Calculated properties

GeScSb3S7 (P3m1, trigonal), -1% axial strain in the [0001] direction; rVV10; mean transverse strain: 0.170 %
Ir5Sn7 (I4mm), +3% uniaxial strain along [001]; PBE; mean transverse strain: -0.701 %
Rb4Au7Sn2 (R-3m, rhombohedral), +1.5% axial strain in the [0001] direction; r²SCAN; mean transverse strain: -0.577 %
ZrVTe8 (P422, tetragonal), +0.5% axial strain in the [110] direction; PBEsol; mean transverse strain: -0.108 %
CuPt-ordered InGaSb2 (R3m), -1.2% uniaxial strain along [0001]; PBE; mean transverse strain: 0.280 %
Ta2Nb4C3 (P-3m1, trigonal), +0.75% axial strain in the [1-100] direction; PBE; mean transverse strain: -0.199 %
Zr2PbSiO8 (I-4m2, tetragonal), +1.6% axial strain in the [001] direction; PBEsol; mean transverse strain: -0.541 %
NbMoSSe3 (P3m1, trigonal), -1% axial strain in the [1-100] direction; PBE+D3(BJ); mean transverse strain: 0.207 %
Ba3Sn2 (P43212, tetragonal), +1% axial strain in the [001] direction; r²SCAN; mean transverse strain: -0.271 %
Cd5S2SeTe2 (R3m, rhombohedral), -2.25% axial strain in the [0001] direction; r²SCAN; mean transverse strain: 0.697 %
Sc3NSe3 (P-62m), +1.5% uniaxial strain along [11-20]; PBEsol; mean transverse strain: -0.351 %
ordered W0.5Mo0.5Te2 (P-3m1, trigonal), -2% axial strain in the [0001] direction; rev-vdW-DF2; mean transverse strain: 0.182 %